rev-vdW-DF2 run on unfunctionalized GaN(10-10), ordered monolayer of the carboxylic acid C19H38O2 (R-COOH → RCOO* + H*, R = octadecyl, H* on a surface anion), Γ = 4.06 molecules nm⁻², 2/cell (remark: this kind of calculation missed its lab check; such changes were mostly too negative) finished: work function change upon coating (vacuum level shift, no band bending) = -1.02 eV
r2SCAN with semicore states run on a-InGaZnO (In:Ga:Zn = 1:1:2), Ga atom (bonded to 4 O at 1.85 to 1.87 Å), quenched sample no. 7, free of defects (remark: such values missed their lab check; a learned potential made the glass) finished: NQCC C_Q for Ga-71 = -7.2 MHz
HSE06 on r2SCAN geometries run on non-crystalline In-Zn oxide of metal composition In:Zn = 2:1, H atom (neighbours In at 1.79 Å (which has 4 O), In at 2.20 Å (5 O); nearest O at 2.77 and 2.83 Å) at an O vacancy holding one H (charge +1; as H on metal; the missing O was bonded to 4 In; nearest metals In at 2.1 Å, In at 2.2 Å, In at 2.4 Å, In at 2.8 Å and Zn at 3.7 Å) (remark: such values missed their lab check, which had only other elements; a learned potential made the glass; the structure isn't a minimum in HSE06) finished: ²H NMR quadrupolar coupling parameter C_Q = 0.066 MHz, electric field gradient asymmetry parameter = 0.09
a mean-field microkinetic model on RPBE//rev-vdW-DF2 (worse than guessing on published processes) run on thermal ALD of CuAl2 on Al/Cu-terminated θ-CuAl2(101) from Cu(dmap)2, then Al(CH3)3, doses: 10 Pa for 2 s then 100 Pa for 10 s, with 5 s purges, dmap: 1-dimethylamino-2-propoxide (remark: this model missed its lab check; the precursor already loosens a ligand as it lands; the model has no sink for the precursor's carbon, so any that stays limits growth; saturation is unsure, as dense layers rebuild the surface; no growth of CuAl2, with solid Al2O3 favoured; that may be false, as this functional puts deposition too far uphill) finished: net Al growth per cycle at 200 °C = 0.013 atoms/nm², net Cu growth per cycle at 200 °C = 0.029 atoms/nm²
r²SCAN run on non-crystalline In-Ga oxide of metal composition In:Ga = 3:1, In atom (bonded to 6 O; 3.33 Å from the defect) at interstitial H (charge -1; as H on metal; nearest metals In at 1.8 Å, In at 1.9 Å, In at 2.9 Å, In at 3.2 Å and In at 3.3 Å) (remark: such values missed their lab check, which had only other elements; a learned potential made the glass; usually not the lowest form at this charge) finished: ¹¹⁵In quadrupolar coupling constant C_Q = 122 MHz, electric field gradient asymmetry parameter = 0.68
rev-vdW-DF2 on r2SCAN+rVV10 geometries run on LaAlO3 glass, one H2 molecule, min.-energy site, 1 cell, d(center–nearest atom) = 2.4 Å in pristine glass, min. contact d(H···O) = 2.29 Å (remark: not checked against measurements; a learned potential made the glass) finished: solution energy (relative to the free gas, negative if bound) = 0.15 eV
HSE06 run on Ga dangling bond (backed by two As and one O) with Ge in place of the Ga near the interface of Al2O3 on cation-terminated In0.5Ga0.5As(001), 0.3 Å from interface 2 on the In0.5Ga0.5As side, bottom cation-terminated In0.5Ga0.5As(001) surface in contact with Al2O3 (remark: one site in one model; the defect moves or rebonds away from this site) finished: net spin magnetic moment in charge state +2 = 0.00 Bohr magnetons, closest-neighbor bond length of the Ge atom, to O, charge state +2 = 1.775 Å, q_IAO(Ge), charge state +2 = 0.92 e
HSE06 on r2SCAN geometries run on amorphous Ga-Zn oxide (Ga:Zn = 1:5), Zn atom (bonded to 4 O; 3.84 Å from the defect) at an O vacancy with one H 2.1 Å away (charge -1; as H on metal; the missing O was bonded to 1 Ga and 2 Zn; the metals nearest to the vacant site are Ga at 1.4 Å, Zn at 1.7 Å, Zn at 1.7 Å, Zn at 2.9 Å and Ga at 3.2 Å) (remark: such values missed their lab check; a learned potential made the glass; metals trap two of the electrons, and in HSE06 such forms are almost never as stable as charge +1; the sign means little, as η is near 1) finished: ⁶⁷Zn NMR quadrupolar coupling parameter C_Q = 27.2 MHz
LAK on r2SCAN geometries run on non-crystalline Ga-Zn oxide of metal composition Ga:Zn = 1:2, O atom (bonded to 1 Ga and 3 Zn; 2.86 Å from the defect) at an O vacancy (charge 0; the missing O was bonded to 4 Zn; nearest metals Zn at 1.5 Å, Zn at 1.6 Å, Zn at 1.9 Å, Zn at 2.2 Å and Zn at 3.1 Å) (remark: such values missed their lab check; a learned potential made the glass) finished: ¹⁷O NMR quadrupolar coupling parameter C_Q = 5.08 MHz
r2SCAN+rVV10 run on orthorhombic (Pca2_1) Hf0.5Zr0.5O2(001) ferroelectric capacitor with W(110) electrodes at zero bias, 8 cation planes thick, ordered alloy, bcc W strained to fit the film, abrupt single-domain model, polarization counted from cubic fluorite, polarized from bottom to top, one added H atom between cation planes 6 and 7 from the bottom, one per 79 Å², neutral cell, planes counted from the interface the polarization points away from (remark: not checked against measurements) finished: local density of states at the Fermi energy in cation plane 7 = 0.0086 per eV per cation, local density of states at the Fermi energy in cation plane 8 = 0.22 per eV per cation
HSE06 run on an O vacancy near the interface of GeO2 on Ge(111), 4.7 Å into the amorphous GeO2 from interface 1, at a site bonded to 2 Ge (remark: one site in one model; this method missed its lab check) finished: effective U for charge state +1 = -1.48 eV
r²SCAN run on α-Al2O3 (R-3c), chlorine-on-oxygen substitution next to a silicon-on-aluminum substitution, most stable configuration of each charge state (remark: the supercell may bias an open shell's anisotropy; not checked against measurements) finished: slope of defect formation energy vs. (001) biaxial tensile strain, charge state -1, Fermi level at VBM = -737 meV/%, minimum ∂E_form/∂ε over orientations, uniaxial tension along [100] with lateral relaxation, charge state -1, Fermi level at Ev = -318 meV/%, formation energy change per unit tensile strain under [100] uniaxial stress, highest value over orientations, q = -1, EF at the valence band maximum = -208 meV/%